First-principles data

Task: estimate the ωB97M-V/SMD//B3LYP-D4 result for the first TS of the aqueous WO2(OH)-OWO2OH + H3PO4 reaction (W-O bond breaking, cluster model of WO3) (4 further explicit waters, etchant at 1 mol/L, a path on which the metal first binds the new group; at this point: W-O forms) (remark: the vibrations don't confirm a saddle).
Answer: Wiberg bond order between the central W and the leaving O 0.84, central W atomic charge (IAO) 2.06 e, IAO-derived partial atomic charge on the O being displaced -0.82 e and Wiberg index of the developing W···O bond 0.07

Q: What does ωB97M-V/SMD//B3LYP-D4 give for the third intermediate in the aqueous cleavage of the W-O bond of WO2(OH)-OWO2OH (a cluster model of WO3) by H2O2 (keeping its O-O bond) (3 further explicit waters, etchant at 1 mol/L, a path on which the metal first binds the new group; at this point: with the bond whole and a new group other than water on the metal)?
A: The Wiberg bond order between the central W and the leaving O is 0.98, the central W atomic charge (IAO) is 2.13 e and the IAO-derived partial atomic charge on the O being displaced is -0.80 e.